Formula	Space group	System	Functional	Direction-averaged hole mass mh (harmonic mean) [m_e]
Al4Se3S	P3m1	+3% biaxial strain in the (0001) plane, other dimensions held	DFT (LDA)	0.423